Calculated properties

r2SCAN meta-GGA gives a (11$\bar{2}$0)-oriented YTlGeBr$_{6}$ surface (P312, no. 149) (14.4-Å-thick slab) an ionisation energy of 6.7 eV.

HSE06 hybrid DFT predicts that the (1 0 0) facet of La$_{2}$FeAlO$_{6}$ (lanthanum iron aluminum oxide) (I4/m, no. 87) (8.1-Å-thick slab) (remark: not the ground state) has an ionisation energy of 6.4 eV.